DFT results

NiPtO2 (space group R-3m), neutral O vacancy (V_O), O-rich by r2SCAN => formation enthalpy 3.0 eV
RbBiZnTe3 (space group Cmcm), neutral Te vacancy (V_Te), Te-rich by r2SCAN+rVV10 => formation enthalpy 1.8 eV
BiIr2O6 (space group P-31m), neutral O vacancy (V_O), O-rich by r2SCAN => formation enthalpy 3.0 eV
Ag3ScCl6 (space group R-3), neutral Sc vacancy, Sc-rich by r2SCAN => formation enthalpy 8.9 eV
RhSnS (space group P21/c), neutral Sn vacancy, Sn-rich by r2SCAN+rVV10 => formation enthalpy 3.5 eV
Cu2CdSiSeS3 (space group Cm), neutral Cu vacancy (V_Cu), Cu-rich by r2SCAN => formation enthalpy 0.5 eV
rock-salt tin telluride (space group Fm-3m), neutral Te vacancy (V_Te), Te-rich by r2SCAN+rVV10 => formation enthalpy 2.1 eV
Sm2Ir3Ga9 (space group Cmcm), neutral Ga vacancy (V_Ga), Ga-rich by r2SCAN => formation enthalpy 2.0 eV
MgTi3N4 (space group Cmmm), neutral N vacancy, N-rich by r2SCAN => formation enthalpy 3.3 eV
BiInS2 (space group P21/m), neutral Bi vacancy (V_Bi), Bi-rich by r2SCAN+rVV10 => formation enthalpy 0.7 eV
HgCd2S3 (space group Cc), neutral S vacancy (V_S), S-rich by r2SCAN+rVV10 => formation enthalpy 1.9 eV
La3Pd5Si (space group Imma), neutral Pd vacancy (V_Pd), Pd-rich by r2SCAN => formation enthalpy 1.6 eV
lanthanum orthoantimonate (space group P21/c), neutral Sb vacancy (V_Sb), Sb-rich by r2SCAN+rVV10 => formation enthalpy 9.9 eV
YFeGa (space group Imma), neutral Y vacancy (V_Y), Y-rich by r2SCAN => formation enthalpy 2.0 eV
Cu2CdSnTe4 (space group I-42m), neutral Te vacancy, Te-rich by r2SCAN+rVV10 => formation enthalpy 1.9 eV
Pb2GeTeSe2 (space group P3m1), neutral Se vacancy (V_Se), Se-rich by r2SCAN+rVV10 => formation enthalpy 2.6 eV
BaLaAuS3 (space group Pnma), neutral S vacancy (V_S), S-rich by r2SCAN => formation enthalpy 2.8 eV
Mn2Ni5Si (space group P4/mmm), neutral Mn vacancy (V_Mn), Mn-rich by r2SCAN => formation enthalpy 1.8 eV
ZnIn2GeN4 (space group Pmn21), neutral N vacancy, N-rich by r2SCAN => formation enthalpy 1.4 eV
HoAsSe (space group Pnma), neutral Se vacancy (V_Se), Se-rich by r2SCAN => formation enthalpy 3.6 eV
Gd3Y5O12 (space group P1), neutral Y vacancy, Y-rich by r2SCAN => formation enthalpy 13.7 eV
NaErTi2O6 (space group Pmc21), neutral O vacancy (V_O), O-rich by r2SCAN => formation enthalpy 6.0 eV
PtCdSi (space group Pnma), neutral Pt vacancy (V_Pt), Pt-rich by r2SCAN => formation enthalpy 2.4 eV
V4GaC3 (space group P63/mmc), neutral Ga vacancy (Vac_Ga), Ga-rich by r2SCAN => formation enthalpy 2.0 eV
Ni2Mn3O8 (space group R-3m), neutral Ni vacancy (V_Ni), Ni-rich by r2SCAN+U => formation enthalpy 4.6 eV
InSbSe (space group C2/m), neutral Se vacancy (V_Se), Se-rich by r2SCAN+rVV10 => formation enthalpy 1.9 eV
CaTi2SnO6 (space group Amm2), neutral O vacancy (V_O), O-rich by r2SCAN => formation enthalpy 5.0 eV
orthorhombic BiSbSe3 (space group Pnma), neutral Sb vacancy, Sb-rich by r2SCAN+rVV10 => formation enthalpy 2.1 eV
YSc2N3 (space group C2/m), neutral N vacancy (V_N), N-rich by r2SCAN => formation enthalpy 2.8 eV
Ag2CdZn3Ga2S8 (space group P1), neutral Ag vacancy (V_Ag), Ag-rich by r2SCAN => formation enthalpy 1.4 eV
osbornite (titanium nitride), neutral N vacancy (V_N), N-rich by r2SCANh => formation enthalpy 3.0 eV
Lu2Ru2O7 (space group Fd-3m), neutral O vacancy, O-rich by r2SCAN => formation enthalpy 3.9 eV